HLE17 gives Pt5Ag (P4/mmm) (+1.6% biaxial strain in the (100) plane) a density of states within about 0.2 eV of the Fermi energy of 1.419 states/eV per atom. r2SCAN predicts that Cd2HgSeTe2 (Imm2) (on the lattice of Pb2HgSeTe2) (remark: doubtful: a control may not isolate what it is meant to, or may not be quite as described) has a density of states within about 0.2 eV of the Fermi energy of 0.492 states/eV per atom. HSE06 gives Nb6InGa (Pm-3) (+2.4% uniaxial strain along [111]) (remark: doubtful: the cells may differ in a second way, such as a distortion that only some of them made, so their differences needn't come from the stated change) a density of states within about 0.2 eV of the Fermi energy of 0.849 states/eV per atom. LDA predicts that SrMgCdSi2 (P4_2/mmc) has a density of states within about 0.2 eV of the Fermi energy of 0.339 states/eV per atom.